Crystal, Symmetry, System, Method, Remark, Result
GaP, -, interstitial Ru atom, DD-RSH-CAM, a lower state may be missing; this method missed its lab check on levels, "no-phonon line energy for electron trapping by the defect in charge state +1 1.38 eV; structural relaxation energy after a defect of charge +1 captures an electron 0.22 eV; mean phonon energy E_ph for capture of an electron by the +1 charge state 28 meV; HR factor S, lower limit (e⁻ capture, charge state +1) 7.8; classical barrier for nonradiative electron capture in the +1 charge state 1.50 eV; emission peak energy for radiative electron capture in charge state +1 1.16 eV"
B-Ta2O5, -, Mn at the Ta position, HSE06 hybrid DFT, this method missed its lab check on levels, "ZPL position for hole capture by a center of charge -2 2.39 eV; lattice reorganization energy λ (h⁺ capture, initial q = -2) 1.10 eV; mean energy of the phonons coupled to hole capture by a centre of charge -2 82 meV; lower bound to the Huang-Rhys S factor for hole capture at a centre in charge state -2 13.4; classical activation barrier to radiationless hole capture at a centre of charge -2 0.38 eV; emission maximum assuming radiative hole capture by a center of charge -2 1.29 eV"
InAl7N8, "Cm, monoclinic", "Ta at the In position, chemically ordered alloy", HSE06 hybrid DFT, -, "ZPL position for hole capture by a center of charge +1 3.37 eV; lattice reorganization energy λ (h⁺ capture, initial q = +1) 0.72 eV; mean energy of the phonons coupled to hole capture by a centre of charge +1 90 meV; lower bound to the Huang-Rhys S factor for hole capture at a centre in charge state +1 7.9; classical activation barrier to radiationless hole capture at a centre of charge +1 2.46 eV; emission maximum assuming radiative hole capture by a center of charge +1 2.65 eV"
3C-SiC, -, Pd at the Si position, HSE06 hybrid DFT, -, "no-phonon line energy for electron trapping by the defect in charge state +1 1.21 eV; structural relaxation energy after a defect of charge +1 captures an electron 0.29 eV; mean phonon energy E_ph for capture of an electron by the +1 charge state 87 meV; HR factor S, lower limit (e⁻ capture, charge state +1) 3.3; classical barrier for nonradiative electron capture in the +1 charge state 0.74 eV; emission peak energy for radiative electron capture in charge state +1 0.92 eV"
rhombohedral LiNbO3, "R3c, rhombohedral", B at the Li position, r2SCAN with HSE06 band edges + a polaron self-interaction correction, -, "ZPL position for hole capture by a center of charge +1 4.15 eV; lattice reorganization energy λ (h⁺ capture, initial q = +1) 0.77 eV; mean energy of the phonons coupled to hole capture by a centre of charge +1 90 meV; lower bound to the Huang-Rhys S factor for hole capture at a centre in charge state +1 8.5; classical activation barrier to radiationless hole capture at a centre of charge +1 3.69 eV; emission linewidth at 300 K for hole capture by the +1 charge state 0.64 eV"
HfO2, Pca21, W on Hf's site, r2SCAN with HSE06 band edges, -, "no-phonon line energy for electron trapping by the defect in charge state +2 3.12 eV; structural relaxation energy after a defect of charge +2 captures an electron 0.82 eV; mean phonon energy E_ph for capture of an electron by the +2 charge state 80 meV; HR factor S, lower limit (e⁻ capture, charge state +2) 10.3; classical barrier for nonradiative electron capture in the +2 charge state 1.62 eV; emission linewidth at 300 K for electron capture by the +2 charge state 0.63 eV"
rutile TiO2, -, Pt at the Ti position, DD-RSH-CAM, a charge may not be stable, "no-phonon line energy for electron trapping by the defect in charge state +1 3.03 eV; structural relaxation energy after a defect of charge +1 captures an electron 1.20 eV; mean phonon energy E_ph for capture of an electron by the +1 charge state 59 meV; HR factor S, lower limit (e⁻ capture, charge state +1) 20.2; classical barrier for nonradiative electron capture in the +1 charge state 0.70 eV; emission peak energy for radiative electron capture in charge state +1 1.84 eV"
tungstenite (WS2), "P63/mmc, hexagonal", C at the S position, DD-RSH-CAM, -, "no-phonon line energy for electron trapping by the defect in charge state 0 0.96 eV; structural relaxation energy after a defect of charge 0 captures an electron 0.08 eV; mean phonon energy E_ph for capture of an electron by the 0 charge state 62 meV; HR factor S, lower limit (e⁻ capture, charge state 0) 1.2; classical barrier for nonradiative electron capture in the 0 charge state 2.61 eV; emission peak energy for radiative electron capture in charge state 0 0.89 eV"
alpha-AlF3, "R-3c, rhombohedral", interstitial Si atom, r2SCAN with HSE06 band edges, a lower state may be missing, "ZPL position for hole capture by a center of charge 0 6.11 eV; lattice reorganization energy λ (h⁺ capture, initial q = 0) 1.88 eV; emission linewidth at 300 K for hole capture by the 0 charge state 0.90 eV"
tetragonal BaTiO3, -, Ru at the Ti position, r2SCAN with HSE06 band edges, the perfect host is probably unstable at 0 K; a charge may not be stable, "ZPL position for hole capture by a center of charge 0 2.07 eV; lattice reorganization energy λ (h⁺ capture, initial q = 0) 0.79 eV; mean energy of the phonons coupled to hole capture by a centre of charge 0 72 meV; lower bound to the Huang-Rhys S factor for hole capture at a centre in charge state 0 11.0; classical activation barrier to radiationless hole capture at a centre of charge 0 0.52 eV; emission linewidth at 300 K for hole capture by the 0 charge state 0.60 eV"
Si2ON2, "Cmc21, orthorhombic", As at the Si position, r2SCAN with HSE06 band edges, this method missed its lab check on levels, "ZPL position for hole capture by a center of charge -1 3.54 eV; lattice reorganization energy λ (h⁺ capture, initial q = -1) 1.26 eV; mean energy of the phonons coupled to hole capture by a centre of charge -1 72 meV; lower bound to the Huang-Rhys S factor for hole capture at a centre in charge state -1 17.4; classical activation barrier to radiationless hole capture at a centre of charge -1 1.03 eV; emission linewidth at 300 K for hole capture by the -1 charge state 0.76 eV"
GaAl7N8, Cm, "Bi on Ga's site, an ordered alloy", r2SCAN with HSE06 band edges, -, "ZPL position for hole capture by a center of charge 0 2.65 eV; lattice reorganization energy λ (h⁺ capture, initial q = 0) 0.71 eV; mean energy of the phonons coupled to hole capture by a centre of charge 0 67 meV; lower bound to the Huang-Rhys S factor for hole capture at a centre in charge state 0 10.6; classical activation barrier to radiationless hole capture at a centre of charge 0 1.33 eV; emission linewidth at 300 K for hole capture by the 0 charge state 0.55 eV"
2H-WSe2, -, P at the W position, HSE06 hybrid DFT, this method missed its lab check on levels, no-phonon line energy for electron trapping by the defect in charge state 0 1.01 eV; structural relaxation energy after a defect of charge 0 captures an electron 0.04 eV; emission peak energy for radiative electron capture in charge state 0 0.96 eV; emission linewidth at 300 K for electron capture by the 0 charge state 0.11 eV
molybdenite (MoS2), "P63/mmc, hexagonal", Mn at the Mo position, HSE06 hybrid DFT, this method missed its lab check on levels, "no-phonon line energy for electron trapping by the defect in charge state 0 0.77 eV; structural relaxation energy after a defect of charge 0 captures an electron 0.08 eV; mean phonon energy E_ph for capture of an electron by the 0 charge state 25 meV; HR factor S, lower limit (e⁻ capture, charge state 0) 3.3; classical barrier for nonradiative electron capture in the 0 charge state 1.43 eV; emission peak energy for radiative electron capture in charge state 0 0.68 eV"
β-Si3N4, "P63/m, hexagonal", interstitial Au atom, r2SCAN with HSE06 band edges, a lower state may be missing; a charge may not be stable, "ZPL position for hole capture by a center of charge 0 3.19 eV; lattice reorganization energy λ (h⁺ capture, initial q = 0) 0.92 eV; mean energy of the phonons coupled to hole capture by a centre of charge 0 74 meV; lower bound to the Huang-Rhys S factor for hole capture at a centre in charge state 0 12.5; classical activation barrier to radiationless hole capture at a centre of charge 0 1.40 eV; emission linewidth at 300 K for hole capture by the 0 charge state 0.65 eV"
ScAl7N8, "Cm, monoclinic", "interstitial Ta atom, chemically ordered alloy", HSE06 hybrid DFT, a lower state may be missing; this method missed its lab check on levels, "ZPL position for hole capture by a center of charge +2 2.83 eV; lattice reorganization energy λ (h⁺ capture, initial q = +2) 0.70 eV; mean energy of the phonons coupled to hole capture by a centre of charge +2 78 meV; lower bound to the Huang-Rhys S factor for hole capture at a centre in charge state +2 9.1; classical activation barrier to radiationless hole capture at a centre of charge +2 1.60 eV; emission maximum assuming radiative hole capture by a center of charge +2 2.12 eV"
fluorite CeO2, -, interstitial Mo atom, DD-RSH-CAM, a lower state may be missing; a charge may not be stable; this method missed its lab check on levels, "no-phonon line energy for electron trapping by the defect in charge state +3 2.75 eV; structural relaxation energy after a defect of charge +3 captures an electron 0.52 eV; mean phonon energy E_ph for capture of an electron by the +3 charge state 54 meV; HR factor S, lower limit (e⁻ capture, charge state +3) 9.5; classical barrier for nonradiative electron capture in the +3 charge state 2.40 eV; emission peak energy for radiative electron capture in charge state +3 2.23 eV"
zinc-blende GeSi, -, interstitial As atom, r2SCAN with HSE06 band edges, a lower state may be missing, "no-phonon line energy for electron trapping by the defect in charge state +1 0.63 eV; structural relaxation energy after a defect of charge +1 captures an electron 0.23 eV; mean phonon energy E_ph for capture of an electron by the +1 charge state 21 meV; HR factor S, lower limit (e⁻ capture, charge state +1) 11.0; classical barrier for nonradiative electron capture in the +1 charge state 0.17 eV; emission linewidth at 300 K for electron capture by the +1 charge state 0.26 eV"
zinc-blende InP, F-43m, interstitial Ta, HSE06 hybrid DFT, a lower state may be missing; a charge may not be stable; this method missed its lab check on levels, no-phonon line energy for electron trapping by the defect in charge state +3 0.78 eV
HfZrO4, "Cmmm, orthorhombic", "B at the O position, 4j site coordinated to 2 Hf and 1 Zr atoms, average bond length 2.10 Å", DD-RSH-CAM, an unsure finite-size correction; a charge may not be stable, "ZPL position for hole capture by a center of charge +4 3.87 eV; lattice reorganization energy λ (h⁺ capture, initial q = +4) 1.21 eV; mean energy of the phonons coupled to hole capture by a centre of charge +4 63 meV; lower bound to the Huang-Rhys S factor for hole capture at a centre in charge state +4 19.2; classical activation barrier to radiationless hole capture at a centre of charge +4 1.46 eV; emission maximum assuming radiative hole capture by a center of charge +4 2.66 eV"
Al7BN8, "Cm, monoclinic", "Sn at the Al position, ordered alloy, Wyckoff position 4b, coordinated by 4 N at an average distance of 1.90 Å", DD-RSH-CAM, a charge may not be stable; this method missed its lab check on levels, "ZPL position for hole capture by a center of charge 0 4.40 eV; lattice reorganization energy λ (h⁺ capture, initial q = 0) 1.29 eV; mean energy of the phonons coupled to hole capture by a centre of charge 0 77 meV; lower bound to the Huang-Rhys S factor for hole capture at a centre in charge state 0 16.8; classical activation barrier to radiationless hole capture at a centre of charge 0 1.87 eV; emission maximum assuming radiative hole capture by a center of charge 0 3.11 eV"
orthorhombic Ta3N5, -, "Al at the Ta position, 8f site, 6-fold N coordination, ⟨d⟩ = 2.09 Å", r2SCAN with HSE06 band edges, -, "ZPL position for hole capture by a center of charge +1 1.19 eV; lattice reorganization energy λ (h⁺ capture, initial q = +1) 0.70 eV; mean energy of the phonons coupled to hole capture by a centre of charge +1 82 meV; lower bound to the Huang-Rhys S factor for hole capture at a centre in charge state +1 8.5; classical activation barrier to radiationless hole capture at a centre of charge +1 0.09 eV"
AlAs, -, interstitial C atom, HSE06 hybrid DFT, a lower state may be missing; this method missed its lab check on levels, "ZPL position for hole capture by a center of charge -1 1.37 eV; lattice reorganization energy λ (h⁺ capture, initial q = -1) 0.51 eV; mean energy of the phonons coupled to hole capture by a centre of charge -1 37 meV; classical activation barrier to radiationless hole capture at a centre of charge -1 0.37 eV; emission maximum assuming radiative hole capture by a center of charge -1 0.87 eV; emission linewidth at 300 K for hole capture by the -1 charge state 0.41 eV"
GaAs, -, Ba at the Ga position, HSE06 hybrid DFT, not checked against measurements, no-phonon line energy for electron trapping by the defect in charge state 0 0.75 eV; structural relaxation energy after a defect of charge 0 captures an electron 0.38 eV; mean phonon energy E_ph for capture of an electron by the 0 charge state 19 meV; classical barrier for nonradiative electron capture in the 0 charge state 0.09 eV; emission peak energy for radiative electron capture in charge state 0 0.36 eV; emission linewidth at 300 K for electron capture by the 0 charge state 0.34 eV